Computed values

SevenNet-l3i5+D3(BJ) (machine-learned potential) predicts that O2SnZn in P4mm, #99 (under 4 GPa) has a volume of 14 Å³ per atom.
DFT-PBE gives VNbCN in P4/mmm a volume of 10 Å³ per atom.